At the rev-vdW-DF2 level, an ordered monolayer of the thiol C6H6S (R-SH → RS* + ½ H2, R = phenyl) on pristine Ag(111) (surface density 3.47 molecules per nm², 1 in each cell) (remark: without the metal adatoms that real thiolates bind) shows a mean number of surface anchoring bonds of 2 per molecule and an avg. bond length, adsorbate S to substrate Ag of 2.51 Å. At the rev-vdW-DF2 level, an ordered monolayer of the phosphonic acid C12H11O3P (R-PO(OH)2 → RPO3H* + H*, R = biphenyl-4-yl, H* on a surface anion) on pristine α-Al2O3(0001) (surface density 2.56 molecules per nm², 1 in each cell) (remark: protons moved, so the layer isn't quite the equation's product; includes a rearrangement of the surface) shows a mean number of surface anchoring bonds of 3 per molecule and an avg. bond length, adsorbate O to substrate Al of 1.82 Å. According to rev-vdW-DF2, an ordered monolayer of the aminosilane C10H17NSi (O-H* + R-SiMe2(NMe2) → O-SiMe2R* + HNMe2, R = phenyl) on β-Si3N4(0001) with 6.0 OH and 6.0 NH per nm² (2 molecules per nm², 1 per cell) has a mean number of surface anchoring bonds of 1 per molecule and a bond distance between the adsorbate Si and the surface O of 1.68 Å. At the rev-vdW-DF2 level, an ordered monolayer of the phosphonic acid C6H7O3P (R-PO(OH)2 → RPO3H* + H*, R = phenyl, H* on a surface anion) on bare monoclinic HfO2(001) (2.53 molecules per nm², 2 per cell) (remark: protons moved, so the layer isn't quite the equation's product; includes a rearrangement of the surface) shows a mean number of surface anchoring bonds of 4 per molecule and an avg. bond length, adsorbate O to substrate Hf of 2.24 Å. According to rev-vdW-DF2, an ordered monolayer of the carboxylic acid C3H6O2 (R-COOH → RCOO* + H*, R = ethyl, H* on a surface anion) on pristine m-ZrO2(-111) (surface density 4.51 molecules per nm², 2 in each cell) has a mean number of surface anchoring bonds of 1.5 per molecule and an avg. bond length, adsorbate O to substrate Zr of 2.20 Å. At the rev-vdW-DF2 level, an ordered monolayer of the carboxylic acid C7H6O2 (R-COOH → RCOO* + ½ H2, R = phenyl) on bare TiN(100) (4.48 molecules per nm², 2 per cell) shows a mean number of surface anchoring bonds of 2 per molecule and an avg. bond length, adsorbate O to substrate Ti of 2.06 Å. At the rev-vdW-DF2 level, an ordered monolayer of the carboxylic acid C7H6O2 (R-COOH → RCOO* + ½ H2, R = phenyl) on pristine Co(0001) (surface density 4.76 molecules per nm², 2 in each cell) shows a mean number of surface anchoring bonds of 2 per molecule and an avg. bond length, adsorbate O to substrate Co of 1.96 Å. According to rev-vdW-DF2, an ordered monolayer of the sulfonic acid C6H6O3S (R-SO3H → RSO3* + ½ H2, R = phenyl) on bare Cu(111) (3.64 molecules per nm², 1 per cell) has a mean number of surface anchoring bonds of 2 per molecule and an avg. bond length, adsorbate O to substrate Cu of 2.01 Å. At the rev-vdW-DF2 level, an ordered monolayer of the phosphonic acid C7H9O3P (R-PO(OH)2 → RPO3H* + H*, R = benzyl, H* on a surface anion) on bare wurtzite ZnO(10-10) (surface density 3.98 molecules per nm², 2 in each cell) (remark: protons moved, so the layer isn't quite the equation's product) shows a mean number of surface anchoring bonds of 2 per molecule and an avg. bond length, adsorbate O to substrate Zn of 2.03 Å. At the rev-vdW-DF2 level, an ordered monolayer of the thiol C7H8S (R-SH → RS* + ½ H2, R = benzyl) on pristine Ru(0001) (surface density 3.17 molecules per nm², 1 in each cell) shows a mean number of surface anchoring bonds of 3 per molecule and an avg. bond length, adsorbate S to substrate Ru of 2.32 Å. At the rev-vdW-DF2 level, an ordered monolayer of the alkyne C8H6 (R-C≡CH → RCC* + ½ H2, R = phenyl) on pristine W(110) (surface density 4.04 molecules per nm², 2 in each cell) shows a mean number of surface anchoring bonds of 6 per molecule and an avg. bond length, adsorbate C to substrate W of 2.23 Å. At the rev-vdW-DF2 level, an ordered monolayer of the aminosilane C6H17NSi (O-H* + R-SiMe2(NMe2) → O-SiMe2R* + HNMe2, R = ethyl) on hydroxylated α-quartz SiO2(0001) (9.7 geminal silanols/nm²) (surface density 2.44 molecules per nm², 2 in each cell) shows a mean number of surface anchoring bonds of 1 per molecule and an avg. bond length, adsorbate Si to substrate O of 1.70 Å. According to rev-vdW-DF2, an ordered monolayer of the carboxylic acid C3H6O2 (R-COOH → RCOO* + H*, R = ethyl, H* on a surface anion) on adsorbate-free Cu2O(111) (surface density 4.84 molecules per nm², 3 in each cell) (remark: a non-stoichiometric surface may be more stable; not every molecule is bonded to the surface; protons moved, so the layer isn't quite the equation's product; includes a rearrangement of the surface) has a mean number of surface anchoring bonds of 1 per molecule and an avg. bond length, adsorbate O to substrate Cu of 2.05 Å. At the rev-vdW-DF2 level, an ordered monolayer of the thiol C2H6S (R-SH → RS* + H*, R = ethyl, H* on a surface anion) on TiO2(101) (anatase, clean surface) (surface density 2.58 molecules per nm², 1 in each cell) (remark: protons moved, so the layer isn't quite the equation's product) shows a mean number of surface anchoring bonds of 1 per molecule and a bond distance between the adsorbate S and the surface Ti of 2.74 Å. At the rev-vdW-DF2 level, an ordered monolayer of the thiol C12H10S (R-SH → RS* + H*, R = biphenyl-4-yl, H* on a surface anion) on bare monoclinic WO3(001) (3.69 molecules per nm², 2 per cell) (remark: protons moved, so the layer isn't quite the equation's product) shows a mean number of surface anchoring bonds of 1 per molecule and an avg. bond length, adsorbate S to substrate W of 2.86 Å. At the rev-vdW-DF2 level, an ordered monolayer of the thiol C6H6S (R-SH → RS* + ½ H2, R = phenyl) on bare Mo(110) (3.58 molecules per nm², 1 per cell) shows a mean number of surface anchoring bonds of 3 per molecule and an avg. bond length, adsorbate S to substrate Mo of 2.50 Å.